We ran r²SCAN on Sc6Mg2N [Fm-3m] and found that its number of electrons in occupied 3d states per Sc atom is 1.9, its Sc 3d-band center vs. EF (occupied states) is -1.10 eV, its number of electrons in occupied 2p states per N atom is 4.3 and its N 2p-band center vs. EF (occupied states) is -4.69 eV. When Pd2AlBi [P4/mmm] is calculated with r²SCAN, the number of electrons in occupied 4d states per Pd atom is 9.4, the Pd 4d-band center vs. EF (occupied states) is -3.38 eV, the number of electrons in occupied 3p states per Al atom is 2.0, the Al 3p-band center vs. EF (occupied states) is -4.15 eV, the number of electrons in occupied 6s states per Bi atom is 1.9 and the Bi 6s-band center vs. EF (occupied states) is -10.75 eV. When CsAs2Se4 [P-1] is calculated with r2SCAN+rVV10, the number of electrons in occupied 5p states per Cs atom is 6.0, the occupied Cs 5p band centre relative to the VBM is -8.16 eV, the number of electrons in occupied 4s states per As atom is 1.9, the occupied As 4s band centre relative to the VBM is -10.26 eV, the number of electrons in occupied 4p states per As atom is 2.8 and the number of electrons in occupied 4p states per Se atom is 4.4. When NiRhO2 [Pmmm] is calculated with r2SCAN+U, the number of electrons in occupied 3d states per Ni atom is 8.5, the Ni 3d-band center vs. EF (occupied states) is -2.15 eV, the number of electrons in occupied 4d states per Rh atom is 7.6, the Rh 4d-band center vs. EF (occupied states) is -2.01 eV, the number of electrons in occupied 2p states per O atom is 4.9 and the O 2p-band center vs. EF (occupied states) is -5.36 eV. When Ba3Lu2O5F2 [I4/mmm] is calculated with r²SCAN, the number of electrons in occupied 5p states per Ba atom is 5.9, the occupied Ba 5p band centre relative to the VBM is -11.57 eV, the number of electrons in occupied 5d states per Lu atom is 1.3, the occupied Lu 5d band centre relative to the VBM is -2.44 eV, the number of electrons in occupied 4f states per Lu atom is 14 and the occupied Lu 4f band centre relative to the VBM is -1.43 eV. We ran r2SCAN+U on YMg30VO32 [P4/mmm] and found that its number of electrons in occupied 4d states per Y atom is 1.4, its Y 4d-band center vs. EF (occupied states) is -9.44 eV, its number of electrons in occupied 3d states per V atom is 3.6, its V 3d-band center vs. EF (occupied states) is -4.52 eV, its number of electrons in occupied 2p states per O atom is 5.5 and its O 2p-band center vs. EF (occupied states) is -8.26 eV. When CsTl2UBr6 [P21/c] is calculated with r2SCAN+U, the number of electrons in occupied 5f states per U atom is 3.2, the occupied U 5f band centre relative to the VBM is -0.09 eV, the number of electrons in occupied 4p states per Br atom is 5.4 and the occupied Br 4p band centre relative to the VBM is -3.27 eV. We ran r²SCAN on La2Fe [C2/m] and found that its number of electrons in occupied 5d states per La atom is 2.4, its La 5d-band center vs. EF (occupied states) is -1.24 eV, its number of electrons in occupied 4f states per La atom is 0.1, its La 4f-band center vs. EF (occupied states) is -0.94 eV, its number of electrons in occupied 3d states per Fe atom is 6.7 and its Fe 3d-band center vs. EF (occupied states) is -2.27 eV. We ran r²SCAN on NaCuF4 [P21/c] and found that its number of electrons in occupied 3d states per Cu atom is 8.8, its occupied Cu 3d band centre relative to the VBM is -2.38 eV, its number of electrons in occupied 2p states per F atom is 5.6 and its occupied F 2p band centre relative to the VBM is -2.45 eV. When CsNaPtBi2 [Cmcm] is calculated with r2SCAN+rVV10, the number of electrons in occupied 5p states per Cs atom is 6.0, the occupied Cs 5p band centre relative to the VBM is -9.44 eV, the number of electrons in occupied 5d states per Pt atom is 9.2, the occupied Pt 5d band centre relative to the VBM is -2.47 eV, the number of electrons in occupied 6s states per Bi atom is 1.8 and the occupied Bi 6s band centre relative to the VBM is -10.76 eV. When Sr5Sn2Sb6 [Pbam] is calculated with r2SCAN+rVV10, the number of electrons in occupied 5s states per Sn atom is 1.4, the occupied Sn 5s band centre relative to the VBM is -8.06 eV, the number of electrons in occupied 5p states per Sn atom is 2.6, the number of electrons in occupied 5s states per Sb atom is 1.7, the occupied Sb 5s band centre relative to the VBM is -8.85 eV and the number of electrons in occupied 5p states per Sb atom is 4.3. We ran r²SCAN on Mg2VGa3 [Cmcm] and found that its number of electrons in occupied 3d states per V atom is 4.1, its V 3d-band center vs. EF (occupied states) is -1.26 eV, its number of electrons in occupied 4s states per Ga atom is 1.2, its Ga 4s-band center vs. EF (occupied states) is -6.39 eV, its number of electrons in occupied 4p states per Ga atom is 2.7 and its Ga 4p-band center vs. EF (occupied states) is -3.37 eV. When Ba2ScUS6 [P21/c] is calculated with r2SCAN+rVV10, the number of electrons in occupied 5p states per Ba atom is 6.0, the occupied Ba 5p band centre relative to the VBM is -12.18 eV, the number of electrons in occupied 3d states per Sc atom is 1.6, the number of electrons in occupied 6d states per U atom is 2.8, the number of electrons in occupied 5f states per U atom is 2.8 and the occupied U 5f band centre relative to the VBM is -0.93 eV. We ran r²SCAN on Ti2CrGa [P4/mmm] and found that its number of electrons in occupied 4p states per Ga atom is 2.6 and its Ga 4p-band center vs. EF (occupied states) is -2.71 eV. When PdTeBrCl [P-1] is calculated with r2SCAN+rVV10, the number of electrons in occupied 4d states per Pd atom is 9.1, the occupied Pd 4d band centre relative to the VBM is -2.61 eV, the number of electrons in occupied 5s states per Te atom is 1.9, the occupied Te 5s band centre relative to the VBM is -11.04 eV, the number of electrons in occupied 5p states per Te atom is 3.5 and the occupied Te 5p band centre relative to the VBM is -3.52 eV. When C8H5Br2NO4 [P21/c] is calculated with r2SCAN+rVV10, the number of electrons in occupied 2p states per C atom is 2.6, the occupied C 2p band centre relative to the VBM is -5.23 eV, the number of electrons in occupied 1s states per H atom is 0.7, the occupied H 1s band centre relative to the VBM is -5.53 eV, the number of electrons in occupied 2p states per O atom is 4.4 and the occupied O 2p band centre relative to the VBM is -3.66 eV. When NiIr3Si2 [P-4m2] is calculated with r²SCAN, the number of electrons in occupied 3d states per Ni atom is 8.9, the Ni 3d-band center vs. EF (occupied states) is -1.84 eV, the number of electrons in occupied 5d states per Ir atom is 8.1, the Ir 5d-band center vs. EF (occupied states) is -3.06 eV, the number of electrons in occupied 3p states per Si atom is 2.8 and the Si 3p-band center vs. EF (occupied states) is -4.85 eV. When Sr4GaBi4 [P4_2/nmc] is calculated with r2SCAN+rVV10, the number of electrons in occupied 4s states per Ga atom is 1.2, the Ga 4s-band center vs. EF (occupied states) is -6.55 eV, the number of electrons in occupied 4p states per Ga atom is 2.2, the number of electrons in occupied 6s states per Bi atom is 1.8, the Bi 6s-band center vs. EF (occupied states) is -10.13 eV and the number of electrons in occupied 6p states per Bi atom is 4.4. We ran r²SCAN on LaTiTeO6 [P312] and found that its number of electrons in occupied 5s states per Te atom is 1.1, its Te 5s-band center vs. EF (occupied states) is -10.29 eV, its number of electrons in occupied 5p states per Te atom is 1.4, its Te 5p-band center vs. EF (occupied states) is -7.60 eV, its number of electrons in occupied 2p states per O atom is 4.9 and its O 2p-band center vs. EF (occupied states) is -4.82 eV. When Au2InSb [P-6m2] is calculated with r²SCAN, the number of electrons in occupied 5s states per Sb atom is 1.8, the Sb 5s-band center vs. EF (occupied states) is -9.39 eV, the number of electrons in occupied 5p states per Sb atom is 3.4 and the Sb 5p-band center vs. EF (occupied states) is -3.44 eV. We ran r²SCAN on Ag5OF5 [C2/m] and found that its number of electrons in occupied 4d states per Ag atom is 9.7, its Ag 4d-band center vs. EF (occupied states) is -2.32 eV, its number of electrons in occupied 2p states per O atom is 4.9, its O 2p-band center vs. EF (occupied states) is -3.93 eV, its number of electrons in occupied 2p states per F atom is 5.7 and its F 2p-band center vs. EF (occupied states) is -4.22 eV. We ran r²SCAN on ScTiAu4Al2 [P4/mmm] and found that its number of electrons in occupied 3p states per Al atom is 2.7 and its Al 3p-band center vs. EF (occupied states) is -3.88 eV. We ran r²SCAN on Zr9Mo4P [P63/mmc] and found that its number of electrons in occupied 4d states per Zr atom is 3.0, its Zr 4d-band center vs. EF (occupied states) is -1.65 eV, its number of electrons in occupied 4d states per Mo atom is 5.3, its Mo 4d-band center vs. EF (occupied states) is -2.08 eV, its number of electrons in occupied 3p states per P atom is 3.9 and its P 3p-band center vs. EF (occupied states) is -4.17 eV. We ran r²SCAN on Ca6MgPd2 [Immm] and found that its number of electrons in occupied 4d states per Pd atom is 9.7 and its Pd 4d-band center vs. EF (occupied states) is -2.98 eV.